First-principles data

Calculations on Ag1 Ca2 Sn2 (space group P4/mbm) with r2SCAN yield an interband contribution to ε2 at 3 eV of 8.5 and an interband contribution to ε2 at 5 eV of 5.4.
Calculations on ordered CoIn0.5Ga0.5 (space group P4/mmm) with r2SCAN yield an interband contribution to ε2 at 0.5 eV of 47, an interband contribution to ε2 at 0.75 eV of 37, an interband contribution to ε2 at 1 eV of 36, an interband contribution to ε2 at 1.25 eV of 25, an interband contribution to ε2 at 1.5 eV of 20 and an interband contribution to ε2 at 2 eV of 16.
Calculations on Al1 Ga2 Ge2 Rh1 Sc3 (space group Amm2) with r2SCAN yield an interband contribution to ε2 at 3 eV of 18 and an interband contribution to ε2 at 5 eV of 10.
With r2SCAN, we obtain for Ca2Pd3ZnGe4 (space group P-4m2) an interband contribution to ε2 at 0.5 eV of 77, an interband contribution to ε2 at 0.75 eV of 38, an interband contribution to ε2 at 1 eV of 24, an interband contribution to ε2 at 1.25 eV of 21, an interband contribution to ε2 at 1.5 eV of 18 and an interband contribution to ε2 at 2 eV of 9.2.
With r2SCAN, we obtain for Sr4Au5Ge2 (space group P2/m) an interband contribution to ε2 at 3 eV of 7.2 and an interband contribution to ε2 at 5 eV of 5.8.
With r2SCAN, we obtain for Cr1 Mo1 Ta2 (space group P4/mmm) an interband contribution to ε2 at 0.5 eV of 57, an interband contribution to ε2 at 0.75 eV of 56, an interband contribution to ε2 at 1 eV of 40, an interband contribution to ε2 at 1.25 eV of 28, an interband contribution to ε2 at 1.5 eV of 20 and an interband contribution to ε2 at 2 eV of 19.
With r2SCAN, we obtain for BaRhIr2Ga4 (space group R-3m) an interband contribution to ε2 at 0.5 eV of 43, an interband contribution to ε2 at 0.75 eV of 34, an interband contribution to ε2 at 1 eV of 23, an interband contribution to ε2 at 1.25 eV of 23, an interband contribution to ε2 at 1.5 eV of 21 and an interband contribution to ε2 at 2 eV of 16.
Calculations on Pd2Ag2Al (space group I4/mmm) with r2SCAN yield an interband contribution to ε2 at 0.5 eV of 40, an interband contribution to ε2 at 0.75 eV of 48, an interband contribution to ε2 at 1 eV of 39, an interband contribution to ε2 at 1.25 eV of 21, an interband contribution to ε2 at 1.5 eV of 9.2 and an interband contribution to ε2 at 2 eV of 10.
With r2SCAN, we obtain for Ag2 Ga2 Zn1 (space group Cmc2_1) an interband contribution to ε2 at 0.5 eV of 105, an interband contribution to ε2 at 0.75 eV of 76, an interband contribution to ε2 at 1 eV of 56, an interband contribution to ε2 at 1.25 eV of 44, an interband contribution to ε2 at 1.5 eV of 34 and an interband contribution to ε2 at 2 eV of 23.
With r2SCAN, we obtain for Pd5B (space group Cm) an interband contribution to ε2 at 3 eV of 10 and an interband contribution to ε2 at 5 eV of 5.3.
Calculations on Cu1 Ge1 Te4 (space group C2/m) with r2SCAN+rVV10 yield an interband contribution to ε2 at 3 eV of 7.3 and an interband contribution to ε2 at 5 eV of 4.2.
With r2SCAN, we obtain for Au2 Bi1 Mg2 (space group P4/mbm) an interband contribution to ε2 at 3 eV of 9.8 and an interband contribution to ε2 at 5 eV of 4.4.
Calculations on Ge1 La1 Ni1 Si1 (space group Cmcm) with r2SCAN yield an interband contribution to ε2 at 3 eV of 13 and an interband contribution to ε2 at 5 eV of 10.
Calculations on Ag1 Au4 Zn4 (space group I4/m) with r2SCAN yield an interband contribution to ε2 at 3 eV of 7.5 and an interband contribution to ε2 at 5 eV of 4.2.
With r2SCAN, we obtain for Ca2Rh5B2Sb (space group P4/mbm) an interband contribution to ε2 at 0.5 eV of 55, an interband contribution to ε2 at 0.75 eV of 36, an interband contribution to ε2 at 1 eV of 21, an interband contribution to ε2 at 1.25 eV of 18, an interband contribution to ε2 at 1.5 eV of 16 and an interband contribution to ε2 at 2 eV of 19.
With r2SCAN, we obtain for LaYSc6 (space group P-6m2) an interband contribution to ε2 at 0.5 eV of 47, an interband contribution to ε2 at 0.75 eV of 36, an interband contribution to ε2 at 1 eV of 38, an interband contribution to ε2 at 1.25 eV of 26, an interband contribution to ε2 at 1.5 eV of 20 and an interband contribution to ε2 at 2 eV of 21.
With r2SCAN, we obtain for alpha-Ti3SiC2 an interband contribution to ε2 at 3 eV of 15 and an interband contribution to ε2 at 5 eV of 12.
Calculations on Al1 Bi1 Pd2 (space group P4/mmm) with r2SCAN yield an interband contribution to ε2 at 3 eV of 10 and an interband contribution to ε2 at 5 eV of 7.6.
Calculations on Ba3 In1 Ir3 (space group Cmcm) with r2SCAN yield an interband contribution to ε2 at 3 eV of 12 and an interband contribution to ε2 at 5 eV of 5.5.
With r2SCAN, we obtain for La5Zn2In5 (space group C2/m) an interband contribution to ε2 at 3 eV of 12 and an interband contribution to ε2 at 5 eV of 6.2.
Calculations on HfNiAs (space group P-6m2) with r2SCAN yield an interband contribution to ε2 at 0.5 eV of 3.5, an interband contribution to ε2 at 0.75 eV of 6.1, an interband contribution to ε2 at 1 eV of 12, an interband contribution to ε2 at 1.25 eV of 16, an interband contribution to ε2 at 1.5 eV of 21 and an interband contribution to ε2 at 2 eV of 14.
With r2SCAN, we obtain for LaScPd4 (space group Cmcm) an interband contribution to ε2 at 0.5 eV of 60, an interband contribution to ε2 at 0.75 eV of 36, an interband contribution to ε2 at 1 eV of 26, an interband contribution to ε2 at 1.25 eV of 25, an interband contribution to ε2 at 1.5 eV of 19 and an interband contribution to ε2 at 2 eV of 23.
With r2SCAN, we obtain for NbCo4Ga (space group F-43m) an interband contribution to ε2 at 0.5 eV of 77, an interband contribution to ε2 at 0.75 eV of 79, an interband contribution to ε2 at 1 eV of 74, an interband contribution to ε2 at 1.25 eV of 46, an interband contribution to ε2 at 1.5 eV of 37 and an interband contribution to ε2 at 2 eV of 23.
With r2SCAN+rVV10, we obtain for La3GaO (space group Pm-3m) an interband contribution to ε2 at 0.5 eV of 31, an interband contribution to ε2 at 0.75 eV of 32, an interband contribution to ε2 at 1 eV of 29, an interband contribution to ε2 at 1.25 eV of 26, an interband contribution to ε2 at 1.5 eV of 30 and an interband contribution to ε2 at 2 eV of 19.
Calculations on ordered Ba0.75Sr0.25 (space group P4/mmm) with r2SCAN yield an interband contribution to ε2 at 0.5 eV of 39, an interband contribution to ε2 at 0.75 eV of 26, an interband contribution to ε2 at 1 eV of 21, an interband contribution to ε2 at 1.25 eV of 15, an interband contribution to ε2 at 1.5 eV of 12 and an interband contribution to ε2 at 2 eV of 6.8.
With r2SCAN, we obtain for La1 Pd2 Sb1 Sn1 (space group P4/nmm) an interband contribution to ε2 at 0.5 eV of 51, an interband contribution to ε2 at 0.75 eV of 40, an interband contribution to ε2 at 1 eV of 28, an interband contribution to ε2 at 1.25 eV of 20, an interband contribution to ε2 at 1.5 eV of 13 and an interband contribution to ε2 at 2 eV of 16.
With r2SCAN+rVV10, we obtain for Br3 Ir1 La6 Pt2 (space group C2/m) an interband contribution to ε2 at 3 eV of 5.9 and an interband contribution to ε2 at 5 eV of 8.1.
With r2SCAN, we obtain for Pd5Au2Zn (space group I4/mmm) an interband contribution to ε2 at 0.5 eV of 75, an interband contribution to ε2 at 0.75 eV of 48, an interband contribution to ε2 at 1 eV of 35, an interband contribution to ε2 at 1.25 eV of 32, an interband contribution to ε2 at 1.5 eV of 22 and an interband contribution to ε2 at 2 eV of 14.
Calculations on Co1 Ge2 Y1 (space group Cmcm) with r2SCAN yield an interband contribution to ε2 at 0.5 eV of 38, an interband contribution to ε2 at 0.75 eV of 29, an interband contribution to ε2 at 1 eV of 20, an interband contribution to ε2 at 1.25 eV of 16, an interband contribution to ε2 at 1.5 eV of 16 and an interband contribution to ε2 at 2 eV of 11.
With r2SCAN, we obtain for Ga1 Ge1 Rh2 Sr1 (space group P4/nmm) an interband contribution to ε2 at 3 eV of 10 and an interband contribution to ε2 at 5 eV of 4.5.
Calculations on Sb2 Sc1 V2 Zr1 (space group I4mm) with r2SCAN yield an interband contribution to ε2 at 0.5 eV of 36, an interband contribution to ε2 at 0.75 eV of 29, an interband contribution to ε2 at 1 eV of 26, an interband contribution to ε2 at 1.25 eV of 24, an interband contribution to ε2 at 1.5 eV of 24 and an interband contribution to ε2 at 2 eV of 18.
Calculations on Pt1 Ru2 Sc8 (space group Imm2) with r2SCAN yield an interband contribution to ε2 at 0.5 eV of 50, an interband contribution to ε2 at 0.75 eV of 25, an interband contribution to ε2 at 1 eV of 15, an interband contribution to ε2 at 1.25 eV of 22, an interband contribution to ε2 at 1.5 eV of 27 and an interband contribution to ε2 at 2 eV of 19.